Computed values

TlZrS2 (P63/mmc), spin polarization neglected
functional: r²SCAN
formation energy: -1.35 eV/atom

BiSb (Pnma)
functional: r2SCAN+D4
formation energy: 0.02 eV/atom

LaMgPtIn3 (Cmcm)
functional: r²SCAN
formation energy: -0.67 eV/atom

NaNpF6 (Fm-3m)
functional: r²SCAN
formation energy: -3.49 eV/atom

SrAuOBr (Cmcm)
functional: PBE
formation energy: -1.58 eV/atom

MgZrAs2 (R-3m)
functional: r²SCAN
formation energy: -0.98 eV/atom

RbLaTc2O6 (Pmma)
functional: r²SCAN
formation energy: -2.29 eV/atom

LiZnVF7 (P-1)
functional: r2SCAN+U
formation energy: -2.92 eV/atom